Computed values

Q: What does r2SCAN+rVV10 give for the band of the rock of CH3 bonded to Si (the highest in wavenumber of 3 such; 3 modes per cell) at the reacting site after the step Hf-O-H* + SiMe3(NMe2) → Hf-O-SiMe3* + HNMe2 (earlier: HfCl4 binds at O-H and loses Cl as HCl, then H2O replaces the grafted group's Cl with OH, releasing HCl (three times)) on Q³ α-cristobalite SiO2(101) surface (4.9 SiOH nm⁻²) (1.6 nm² cell) (remark: such values missed their lab check in r2SCAN+rVV10; the product may have lower forms)?
A: The intensity-weighted average harmonic wavenumber is 861 cm-1 and the ν̃_harm with H replaced by ²H is 741 cm-1.